Computed values

Task: estimate the PW91 result for CuAu-ordered Ga0.5Al0.5N (space group P-4m2).
Answer: V/N 11.4 Å³/atom

Q: What does CHGNet 0.3.0 (machine-learned potential) give for the zirconium chromium nitride ZrCr3N4 (space group Cmmm)?
A: The V/N is 9.7 Å³/atom.

Q: What does r2SCAN give for the niobium vanadium oxide NbVO5 (space group Cm)?
A: The V/N is 13.1 Å³/atom.

Task: estimate the PBE result for HfTi2N3 (space group I4/mmm) (+1.5% biaxial strain in the (001) plane).
Answer: V/N 10.7 Å³/atom